Sr2SnSe3F2(111) slab in Pnma by r²SCAN -> surface energy γ 0.47 J/m2
Rh3Al5 in Cmmm by r²SCAN -> D_calc 6.64 g/cm³, energy relative to the most stable decomposition products 106 meV atom⁻¹, atomization energy per atom 5.13 eV/atom, electronic density of states at the Fermi level N(E_F) 0.35 per eV per atom
GaSnO2 in R-3m by r²SCAN (remark: metallic, and in good metals electrons carry most of the heat) -> carrier thermal conductivity at 300 K according to the Wiedemann–Franz law 94.00 W m⁻¹ K⁻¹, Debye sound velocity 3.22 km/s, maximum sound velocity over all directions 7.35 km/s, slowest speed of sound in any crystal direction 2.15 km/s, acoustic impedance Z (polycrystal) 39.6 MRayl, minimum lattice thermal conductivity at 300 K (Cahill model) 1.01 W m⁻¹ K⁻¹
ZnTe in P6422, interstitial P by r2SCAN+rVV10, against HSE06's band edges -> donor depth below E_c 0.91 eV, acceptor charge transition level referenced to the VBM 0.52 eV, min(E_T − E_V, E_C − E_T) for the deepest defect level 0.52 eV
Hg3Cd8NbSe12 in P1 by HSE06 -> calculated VBM–CBM gap 0.00 eV
Ba2MgAsP(101) slab in C2/m by r²SCAN -> surface energy γ 0.60 J/m2
Sr2ZnMoO6 in I4/m by HSE06 -> enthalpy of formation -2.38 eV/atom
NdNi3Ga2(10-10) slab in P-62m by r²SCAN -> r2SCAN E_ads(H2S, molecular) -0.72 eV
MgHg2Cd2Te5 in I-4m2 by HSE06 -> calculated smallest valence-to-conduction band separation at the same k-point 1.05 eV, calculated band gap including spin-orbit coupling 0.76 eV
NaYS4 in P4/nbm by r2SCAN+rVV10 -> D_calc 3.28 g/cm³, energy relative to the most stable decomposition products 36 meV atom⁻¹, atomization energy per atom 4.36 eV/atom
Tl2HgCl8 in C2/m by r2SCAN+rVV10 -> average volume per atom 27.2 A^3/atom
TiIrGe in Pnma by r²SCAN -> average volume per atom 15.2 A^3/atom